Computed values

SG4 predicts that YSc2Al6 (space group P6/mmm) has a near-Fermi-level density of states (DOS, window half-width ≈ 0.2 eV) of 0.385 states/eV per atom.